| Crystal | Symmetry | System | Functional | Result |
|---|---|---|---|---|
| Sr$_{2}$N$_{2}$Cl | C2/c | biaxial ε$_{∥}$ = -2%, (001) plane | MACE-MPA-0 (machine-learned potential) | lowest zone-center optical phonon frequency (negative if imaginary) 81.21 cm-1 |
| Cu$_{2}$CaSiS$_{4}$ | I-42m | - | DFT (PBEsol) | lowest zone-center optical phonon frequency (negative if imaginary) 57.30 cm-1; average high-frequency dielectric constant 7.068; n$_{∞}$ (orientational average) 2.659; birefringence (n$_{e}$ − n$_{o}$) -0.103 |
| SnKAs | P3m1 | - | hybrid DFT (HSE06) | lowest zone-center optical phonon frequency (negative if imaginary) 83.94 cm-1 |
| SrPbTi2O6 | Pmm2 | - | DFT (PBEsol) | lowest zone-center optical phonon frequency (negative if imaginary) 61.58 cm-1 |
| Ir$_{2}$Si | Fm-3m | - | hybrid DFT (HSE06) | lowest zone-center optical phonon frequency (negative if imaginary) 152.3 cm-1 |
| Tl2MoO2S2 | C2/c | on the lattice of K2MoO2S2 | hybrid DFT (HSE06) | lowest zone-center optical phonon frequency (negative if imaginary) 21.26 cm-1 |
| GaMoNbSc | P4mm | - | DFT (PBEsol) | lowest zone-center optical phonon frequency (negative if imaginary) 128.1 cm-1 |
| In2Al2NSb3 | R3m | - | DFT (PBEsol) | lowest zone-center optical phonon frequency (negative if imaginary) -180.2 cm-1 |